First-principles data

When Ti₂Mn₂Co₂SnGe in P4̄m2 is calculated with BLYP (remark: doubtful: it includes the strain energy of another functional's geometry), the mixing energy relative to TiMnCoGe and TiMnCoSn in the F4̄3m structure is 16.05 meV/atom.